First-principles data

Within r²SCAN, K4P2O7 (Cm) is found to have a magnetic moment of 0.00 μB per atom. KClO3 (P63mc) was studied in GGA-PBE, where its magnetic moment equals 0.00 μB per atom. Within GGA-PBE, VB (Fm-3m) is found to have a formation energy of -0.43 eV per atom. As measured, VB (Cmcm) has a formation enthalpy of -138.49 kJ/mol, or -0.71768 eV/atom (298 K). Within r2SCAN+rVV10, La3SbTe3 (C2) is found to have an energy above competing phases of -19 meV/atom. La2CoCu3Si4 (lanthanum cobalt copper silicide) (P42/nnm) was studied in r²SCAN, where its largest atomic moment equals 1.43 μB, its magnetisation equals 0.00 T, its size of the spin polarisation at Fermi level equals 0.0 % and its lead of parallel spins over the best other order equals -11 meV per magnetic atom. Within r²SCAN, Ta3C2 (tantalum carbide) (P-3m1) is found to have a calculated band gap of 0.00 eV. intermetallic CrPdPt (P4/mmm) was studied in GGA-PBE, where its magnetic moment equals 0.00 μB per atom. Within r²SCAN, intermetallic Mg4Zr5Ni6 (Amm2) is found to have a formation energy of -0.30 eV per atom.